When Hf3 N1 Rh1 [Cmcm, #63] is calculated with r2SCAN, the V/N is 16 Å^3/atom.